First-principles data

Q: What does HSE06 give for a neutral O interstitial in Hf2GaBi3 (P-4m2) (24-atom cell)?
A: The density of electronic states g(E) within roughly 0.4 eV on either side of the Fermi level is 0.360 states/eV per atom.

Task: estimate the PBEsol result for Sn at the Mg position (SnMg) (site 1 of 2) in Mg$_3$Sc$_4$Se$_8$ (C2/m) (1 in 6).
Answer: density of electronic states g(E) within roughly 0.4 eV on either side of the Fermi level 0.327 states/eV per atom

Task: estimate the r2SCAN-L result for TaNb4Cu4Si4 (I4/m).
Answer: density of electronic states g(E) within roughly 0.4 eV on either side of the Fermi level 0.326 states/eV per atom

Task: estimate the BEEF-vdW result for Ge$_3$MoZr$_4$ (I4/mcm).
Answer: density of electronic states g(E) within roughly 0.4 eV on either side of the Fermi level 0.650 states/eV per atom

Q: What does r2SCAN give for Sb substituting for S (site 7 of 7) in Ta2W2S7Se (Cm) (1 in 21)?
A: The density of electronic states g(E) within roughly 0.4 eV on either side of the Fermi level is 0.315 states/eV per atom.

Task: estimate the PBEsol result for Mo$_2$Ta$_3$W$_2$ (Fmmm).
Answer: density of electronic states g(E) within roughly 0.4 eV on either side of the Fermi level 0.617 states/eV per atom

Q: What does LDA give for Al$_{27}$Cu$_2$Ni$_{16}$ (R3m) (far pair)?
A: The density of electronic states g(E) within roughly 0.4 eV on either side of the Fermi level is 0.257 states/eV per atom.

Task: estimate the HSE06 result for W at the Ta position (WTa) (next to 3 Mo and 11 Ta) in MoTa$_6$ (R-3m) (1 in 24).
Answer: density of electronic states g(E) within roughly 0.4 eV on either side of the Fermi level 0.881 states/eV per atom

Q: What does HSE12s give for HfRu$_2$Si$_2$ (I4/mmm)?
A: The density of electronic states g(E) within roughly 0.4 eV on either side of the Fermi level is 0.261 states/eV per atom.

Q: What does r2SCAN give for Fe at the Co position (FeCo) in Al$_3$CoRu$_2$ (I4/mmm) (25% Fe) (remark: doubtful)?
A: The density of electronic states g(E) within roughly 0.4 eV on either side of the Fermi level is 0.472 states/eV per atom.

Q: What does vdW-DF give for CuIrNiS$_4$ (Imma)?
A: The density of electronic states g(E) within roughly 0.4 eV on either side of the Fermi level is 0.550 states/eV per atom.

Task: estimate the r2SCAN+SOC result for In$_5$PdSc (P4/mmm).
Answer: density of electronic states g(E) within roughly 0.4 eV on either side of the Fermi level 0.375 states/eV per atom